With PBEsol on HSE06 geometries, we obtain for an As dangling bond (backed by one As, one Ga and one In) (charge -1; 1.0 Å into the In0.5Ga0.5As from the interface; nearest its centre are As at 0.0 Å, Ga at 2.5 Å and As at 2.5 Å) in a stack of Al₂O₃ on In₀.₅Ga₀.₅As(001) with As termination (remark: atoms' shifts narrowly missed their lab check; one small model of the interface; the alloy is an ordered stand-in) an initial-state As 3d binding-energy shift caused by the defect (one atom 4.1 Å from the defect's centre, the lower in value of 2 sorts there) of -0.22 eV, an initial-state As 3d binding-energy shift caused by the defect (one atom 4.1 Å from the defect's centre, the higher in value of 2 sorts there) of -0.15 eV, an initial-state In 3d binding-energy shift caused by the defect (one atom 4.2 Å from the defect's centre) of -0.19 eV and an initial-state Ga 2p binding-energy shift caused by the defect (one atom 4.2 Å from the defect's centre) of -0.22 eV.